PET-MAD-S 1.6 (machine-learned potential) run on CsKNa3H5 [No. 8] finished: ΔEf = -0.20 eV/atom